Calculated properties

According to HSE06, RhLiNa2Cl6 (R3) has a calculated band gap of 3.8 eV.

At the LDA level, Cd4ZnSTe4 (R3m) shows a calculated band gap of 0.2 eV.

At the PBEsol level, Ni2PtCo3 (P3m1) shows a calculated band gap of 0.0 eV.

Measurements on unstrained BeSe (F-43m) find a band gap of 4.0 eV. At the HSE06 level, zincblende BeSe ((110) biaxial strain, ε = +1.6%) shows a calculated band gap of 3.4 eV.